Calculated properties

With rev-vdW-DF2//r²SCAN+rVV10, we obtain for the etch step (*O)3SiCl + HF(g) + NH3(g) → (*O)2SiClF + *OH + NH3(g) (HF breaking the Si-O back bond, with NH3 as the proton's relay) on α-cristobalite SiO2(101) with 4.9 Cl per nm² (1.63 nm² cell) (remark: not checked against measurements; a better way to the gas may need less) an energy required to desorb the volatile reaction product of 0.63 eV.